Relaxed structures from a DFT study of the reaction ZnEt* → Zn* + Et* (further dissociation; following ZnEt2 → ZnEt* + Et*; the grafted Zn is bonded to one N of the surface) on bare TiN(100)

They can include metastable forms and reference structures, such as a clean host or a free molecule. Learned potentials proposed many of the starting structures, and made any amorphous part.

A slab (C4H10N52Ti52Zn), relaxed in r2SCAN+rVV10 with the first 52 atoms held:
119
Lattice="10.77 0 0 0 10.77 0 0 0 25" pbc="T T F"
N 0 0 6
Ti 2.071 0.414 6
N 4.142 0.828 6
Ti 6.214 1.243 6
N 8.285 1.657 6
Ti 10.356 2.071 6
N 1.657 2.485 6
Ti 3.728 2.9 6
N 5.799 3.314 6
Ti 7.87 3.728 6
N 9.942 4.142 6
Ti 1.243 4.557 6
N 3.314 4.971 6
Ti 5.385 5.385 6
N 7.456 5.799 6
Ti 9.527 6.214 6
N 0.828 6.628 6
Ti 2.9 7.042 6
N 4.971 7.456 6
Ti 7.042 7.87 6
N 9.113 8.285 6
Ti 0.414 8.699 6
N 2.485 9.113 6
Ti 4.557 9.527 6
N 6.628 9.942 6
Ti 8.699 10.356 6
Ti 0 0 8.112
N 2.071 0.414 8.112
Ti 4.142 0.828 8.112
N 6.214 1.243 8.112
Ti 8.285 1.657 8.112
N 10.356 2.071 8.112
Ti 1.657 2.485 8.112
N 3.728 2.9 8.112
Ti 5.799 3.314 8.112
N 7.87 3.728 8.112
Ti 9.942 4.142 8.112
N 1.243 4.557 8.112
Ti 3.314 4.971 8.112
N 5.385 5.385 8.112
Ti 7.456 5.799 8.112
N 9.527 6.214 8.112
Ti 0.828 6.628 8.112
N 2.9 7.042 8.112
Ti 4.971 7.456 8.112
N 7.042 7.87 8.112
Ti 9.113 8.285 8.112
N 0.414 8.699 8.112
Ti 2.485 9.113 8.112
N 4.557 9.527 8.112
Ti 6.628 9.942 8.112
N 8.699 10.356 8.112
Ti 2.068 0.416 10.225
N 4.143 0.828 10.238
Ti 6.215 1.247 10.22
Ti 3.726 2.904 10.222
N 5.798 3.317 10.242
Ti 7.867 3.758 10.225
Ti 1.238 4.554 10.223
N 3.32 4.974 10.24
Ti 5.415 5.393 10.224
N 7.455 5.8 10.246
Ti 9.494 6.211 10.219
N 0.824 6.625 10.24
Ti 2.908 7.04 10.219
N 4.972 7.455 10.239
Ti 7.046 7.838 10.222
N 9.111 8.283 10.241
Ti 0.413 8.695 10.225
N 2.488 9.111 10.238
Ti 4.56 9.524 10.221
N 6.629 9.933 10.24
Ti 8.698 10.349 10.226
N 10.768 10.766 10.247
N 8.282 1.662 10.251
Ti 10.352 2.068 10.3
N 1.656 2.485 10.25
N 9.94 4.144 10.252
Ti 4.154 0.818 12.234
Ti 8.21 1.64 12.244
Ti 1.731 2.496 12.25
Ti 5.789 3.325 12.239
Ti 9.929 4.215 12.247
Ti 3.307 4.983 12.232
Ti 0.847 6.638 12.229
Ti 4.969 7.457 12.235
Ti 2.498 9.109 12.234
Ti 6.624 9.936 12.229
Ti 0.009 10.691 12.245
N 9.538 6.214 12.348
N 7.03 7.879 12.345
Ti 9.101 8.271 12.25
N 2.08 0.407 12.387
N 6.209 1.242 12.393
N 3.729 2.902 12.394
N 7.862 3.729 12.371
N 1.248 4.565 12.387
N 5.377 5.387 12.375
N 2.903 7.042 12.388
N 0.419 8.692 12.394
N 4.557 9.525 12.388
N 8.69 10.345 12.39
N 10.354 2.07 12.454
Ti 7.438 5.805 12.506
Zn 10.333 2.018 14.315
C 7.633 5.981 14.666
H 9.236 7.467 14.71
H 8.241 5.121 14.983
H 7.615 8.138 14.975
H 6.643 5.837 15.119
C 8.255 7.274 15.181
H 9.391 10.494 16.111
C 10.268 1.726 16.211
H 0.376 10.494 16.196
H 8.454 7.276 16.26
C 10.249 0.234 16.556
H 9.378 2.228 16.598
H 0.36 2.221 16.665
H 10.197 0.076 17.638

A slab (C4H10N52Ti52Zn), relaxed in r2SCAN+rVV10 with the first 52 atoms held:
119
Lattice="10.77 0 0 0 10.77 0 0 0 25" pbc="T T F"
N 0 0 6
Ti 2.071 0.414 6
N 4.142 0.828 6
Ti 6.214 1.243 6
N 8.285 1.657 6
Ti 10.356 2.071 6
N 1.657 2.485 6
Ti 3.728 2.9 6
N 5.799 3.314 6
Ti 7.87 3.728 6
N 9.942 4.142 6
Ti 1.243 4.557 6
N 3.314 4.971 6
Ti 5.385 5.385 6
N 7.456 5.799 6
Ti 9.527 6.214 6
N 0.828 6.628 6
Ti 2.9 7.042 6
N 4.971 7.456 6
Ti 7.042 7.87 6
N 9.113 8.285 6
Ti 0.414 8.699 6
N 2.485 9.113 6
Ti 4.557 9.527 6
N 6.628 9.942 6
Ti 8.699 10.356 6
Ti 0 0 8.112
N 2.071 0.414 8.112
Ti 4.142 0.828 8.112
N 6.214 1.243 8.112
Ti 8.285 1.657 8.112
N 10.356 2.071 8.112
Ti 1.657 2.485 8.112
N 3.728 2.9 8.112
Ti 5.799 3.314 8.112
N 7.87 3.728 8.112
Ti 9.942 4.142 8.112
N 1.243 4.557 8.112
Ti 3.314 4.971 8.112
N 5.385 5.385 8.112
Ti 7.456 5.799 8.112
N 9.527 6.214 8.112
Ti 0.828 6.628 8.112
N 2.9 7.042 8.112
Ti 4.971 7.456 8.112
N 7.042 7.87 8.112
Ti 9.113 8.285 8.112
N 0.414 8.699 8.112
Ti 2.485 9.113 8.112
N 4.557 9.527 8.112
Ti 6.628 9.942 8.112
N 8.699 10.356 8.112
N 10.767 -0.001 10.245
Ti 2.064 0.423 10.23
N 4.148 0.832 10.244
Ti 6.247 1.253 10.227
N 8.283 1.661 10.244
Ti 10.327 2.065 10.239
N 1.649 2.485 10.244
Ti 3.725 2.899 10.233
N 5.8 3.315 10.245
Ti 7.871 3.729 10.234
N 9.941 4.142 10.245
Ti 1.241 4.549 10.233
N 3.322 4.97 10.244
Ti 5.422 5.391 10.23
N 7.458 5.796 10.246
Ti 9.491 6.205 10.225
N 0.822 6.624 10.242
Ti 2.905 7.039 10.224
N 4.974 7.456 10.243
Ti 7.05 7.848 10.23
N 9.111 8.289 10.246
Ti 0.41 8.697 10.231
N 2.486 9.114 10.24
Ti 4.563 9.531 10.232
N 6.63 9.938 10.246
Ti 8.69 10.379 10.231
Ti 4.134 0.827 12.235
Ti 5.799 3.313 12.24
Ti 9.94 4.149 12.241
Ti 3.307 4.967 12.236
Ti 0.837 6.629 12.23
Ti 4.974 7.456 12.239
Ti 9.113 8.271 12.247
Ti 2.486 9.113 12.235
Ti 6.628 9.955 12.246
Ti 10.767 10.765 12.241
Ti 1.665 2.487 12.268
N 7.87 3.73 12.348
N 9.54 6.213 12.348
N 2.073 0.405 12.38
N 6.202 1.243 12.355
N 10.348 2.07 12.365
N 3.735 2.901 12.386
N 1.242 4.567 12.382
N 5.381 5.384 12.375
N 2.902 7.042 12.387
N 7.037 7.876 12.355
N 0.416 8.696 12.39
N 4.556 9.528 12.39
N 8.703 10.349 12.357
Ti 8.289 1.654 12.514
Ti 7.454 5.803 12.515
C 8.136 1.597 14.672
C 7.648 5.887 14.669
H 9.117 7.504 14.75
H 6.704 10.726 14.815
H 8.32 5.061 14.943
H 7.463 2.417 14.959
H 9.119 1.863 15.095
Zn 1.087 2.37 15.083
H 6.676 5.646 15.12
H 7.458 8.014 15.089
H 8.378 10.251 15.118
C 8.172 7.2 15.235
C 7.654 0.284 15.274
H 8.4 7.161 16.308
H 7.454 0.337 16.351

A slab (C4H10N52Ti52Zn), relaxed in r2SCAN+rVV10 with the first 52 atoms held:
119
Lattice="10.77 0 0 0 10.77 0 0 0 25" pbc="T T F"
N 0 0 6
Ti 2.071 0.414 6
N 4.142 0.828 6
Ti 6.214 1.243 6
N 8.285 1.657 6
Ti 10.356 2.071 6
N 1.657 2.485 6
Ti 3.728 2.9 6
N 5.799 3.314 6
Ti 7.87 3.728 6
N 9.942 4.142 6
Ti 1.243 4.557 6
N 3.314 4.971 6
Ti 5.385 5.385 6
N 7.456 5.799 6
Ti 9.527 6.214 6
N 0.828 6.628 6
Ti 2.9 7.042 6
N 4.971 7.456 6
Ti 7.042 7.87 6
N 9.113 8.285 6
Ti 0.414 8.699 6
N 2.485 9.113 6
Ti 4.557 9.527 6
N 6.628 9.942 6
Ti 8.699 10.356 6
Ti 0 0 8.112
N 2.071 0.414 8.112
Ti 4.142 0.828 8.112
N 6.214 1.243 8.112
Ti 8.285 1.657 8.112
N 10.356 2.071 8.112
Ti 1.657 2.485 8.112
N 3.728 2.9 8.112
Ti 5.799 3.314 8.112
N 7.87 3.728 8.112
Ti 9.942 4.142 8.112
N 1.243 4.557 8.112
Ti 3.314 4.971 8.112
N 5.385 5.385 8.112
Ti 7.456 5.799 8.112
N 9.527 6.214 8.112
Ti 0.828 6.628 8.112
N 2.9 7.042 8.112
Ti 4.971 7.456 8.112
N 7.042 7.87 8.112
Ti 9.113 8.285 8.112
N 0.414 8.699 8.112
Ti 2.485 9.113 8.112
N 4.557 9.527 8.112
Ti 6.628 9.942 8.112
N 8.699 10.356 8.112
Ti 2.039 0.405 10.228
N 4.138 0.828 10.241
Ti 6.222 1.25 10.223
N 8.285 1.662 10.248
Ti 10.357 2.046 10.234
N 1.655 2.484 10.242
Ti 3.727 2.9 10.228
N 5.802 3.316 10.243
Ti 7.874 3.759 10.236
N 9.94 4.137 10.245
Ti 1.228 4.551 10.23
N 3.317 4.972 10.242
Ti 5.416 5.391 10.228
N 7.457 5.801 10.249
Ti 9.499 6.208 10.234
N 0.821 6.631 10.245
Ti 2.9 7.043 10.229
N 4.971 7.457 10.241
Ti 7.049 7.842 10.226
N 9.112 8.284 10.245
Ti 0.406 8.724 10.231
N 2.483 9.111 10.243
Ti 4.551 9.529 10.231
N 6.634 9.939 10.244
Ti 8.728 10.355 10.231
N 10.769 10.767 10.245
Ti 4.153 0.831 12.231
Ti 8.283 1.646 12.241
Ti 1.66 2.484 12.237
Ti 5.8 3.316 12.24
Ti 3.304 4.97 12.232
Ti 0.838 6.62 12.23
Ti 4.968 7.458 12.237
Ti 6.617 9.948 12.228
N 2.083 0.419 12.349
Ti 9.943 4.147 12.269
N 7.031 7.886 12.34
Ti 9.111 8.283 12.253
Ti 2.482 9.113 12.251
N 6.213 1.245 12.389
N 10.355 2.063 12.359
N 3.729 2.899 12.388
N 7.864 3.725 12.376
N 1.252 4.556 12.38
N 5.377 5.383 12.369
N 9.535 6.216 12.351
N 2.899 7.04 12.39
N 0.413 8.685 12.35
N 4.556 9.53 12.391
N 8.689 10.353 12.376
Ti 7.457 5.805 12.506
Ti 10.768 10.767 12.508
C 7.491 6.091 14.664
H 8.384 8.086 14.687
C 0.205 10.703 14.666
H 2.216 9.851 14.751
H 0.478 0.956 14.969
H 6.476 6.397 14.953
H 9.532 6.773 15.01
H 0.915 8.679 15.03
Zn 10.052 3.75 15.105
H 7.655 5.115 15.146
H 9.989 10.508 15.108
C 8.502 7.105 15.183
C 1.224 9.712 15.217
H 8.413 7.321 16.255
H 1.398 9.805 16.296

A slab (C4H10N52Ti52Zn), relaxed in r2SCAN+rVV10 with the first 52 atoms held:
119
Lattice="10.77 0 0 0 10.77 0 0 0 25" pbc="T T F"
N 0 0 6
Ti 2.071 0.414 6
N 4.142 0.828 6
Ti 6.214 1.243 6
N 8.285 1.657 6
Ti 10.356 2.071 6
N 1.657 2.485 6
Ti 3.728 2.9 6
N 5.799 3.314 6
Ti 7.87 3.728 6
N 9.942 4.142 6
Ti 1.243 4.557 6
N 3.314 4.971 6
Ti 5.385 5.385 6
N 7.456 5.799 6
Ti 9.527 6.214 6
N 0.828 6.628 6
Ti 2.9 7.042 6
N 4.971 7.456 6
Ti 7.042 7.87 6
N 9.113 8.285 6
Ti 0.414 8.699 6
N 2.485 9.113 6
Ti 4.557 9.527 6
N 6.628 9.942 6
Ti 8.699 10.356 6
Ti 0 0 8.112
N 2.071 0.414 8.112
Ti 4.142 0.828 8.112
N 6.214 1.243 8.112
Ti 8.285 1.657 8.112
N 10.356 2.071 8.112
Ti 1.657 2.485 8.112
N 3.728 2.9 8.112
Ti 5.799 3.314 8.112
N 7.87 3.728 8.112
Ti 9.942 4.142 8.112
N 1.243 4.557 8.112
Ti 3.314 4.971 8.112
N 5.385 5.385 8.112
Ti 7.456 5.799 8.112
N 9.527 6.214 8.112
Ti 0.828 6.628 8.112
N 2.9 7.042 8.112
Ti 4.971 7.456 8.112
N 7.042 7.87 8.112
Ti 9.113 8.285 8.112
N 0.414 8.699 8.112
Ti 2.485 9.113 8.112
N 4.557 9.527 8.112
Ti 6.628 9.942 8.112
N 8.699 10.356 8.112
Ti 2.041 0.408 10.23
N 4.138 0.827 10.242
Ti 6.221 1.249 10.224
N 8.285 1.663 10.247
Ti 10.359 2.049 10.235
N 1.656 2.484 10.245
Ti 3.726 2.9 10.228
N 5.803 3.317 10.242
Ti 7.877 3.762 10.237
N 9.941 4.138 10.247
Ti 1.226 4.549 10.227
N 3.317 4.971 10.241
Ti 5.417 5.394 10.227
Ti 9.501 6.208 10.241
N 0.823 6.63 10.247
Ti 2.905 7.04 10.232
N 4.973 7.457 10.243
Ti 7.05 7.843 10.231
N 9.114 8.284 10.245
Ti 0.408 8.724 10.226
N 2.485 9.112 10.242
Ti 4.554 9.525 10.229
N 6.635 9.939 10.242
Ti 8.73 10.357 10.224
N -0.001 10.768 10.245
N 7.458 5.802 10.251
Ti 4.154 0.829 12.233
Ti 8.285 1.65 12.238
Ti 1.657 2.482 12.242
Ti 5.801 3.314 12.235
Ti 3.306 4.967 12.229
Ti 0.84 6.621 12.233
Ti 2.487 9.113 12.238
Ti 6.619 9.949 12.224
Ti 9.944 4.149 12.278
N 5.373 5.377 12.345
Ti 4.97 7.458 12.253
N 7.044 7.889 12.345
Ti 9.117 8.286 12.253
N 0.425 8.688 12.344
N 8.687 10.359 12.343
N 2.078 0.415 12.374
N 6.214 1.244 12.39
N 10.357 2.064 12.363
N 3.729 2.899 12.388
N 7.863 3.724 12.372
N 1.253 4.555 12.377
N 9.534 6.225 12.378
N 2.9 7.039 12.392
N 4.558 9.531 12.39
Ti 7.453 5.81 12.496
Ti 10.764 10.767 12.508
C 7.208 5.957 14.666
H 5.117 6.587 14.708
H 9.939 8.459 14.705
C 10.638 10.531 14.663
H 6.286 7.91 14.915
H 8.657 9.665 14.937
H 7.05 4.931 15.035
H 0.891 10.34 15.015
H 10.345 0.73 15.093
Zn 9.761 4.129 15.107
H 8.163 6.3 15.092
C 6.085 6.862 15.161
C 9.703 9.436 15.165
H 5.919 6.821 16.244
H 9.758 9.261 16.247
